DFT results

At the HSE06 level, ordered Hf$_{0.75}$Ti$_{0.25}$S$_2$ (No. 166) shows a computed E$_g$ of 0.94 eV.